Calculated properties

| Crystal | Space group | Theory | Volume per atom [Å3/atom] |
|---|---|---|---|
| InLa2NaTe4 | P2/m | HSE06 | 36.4 |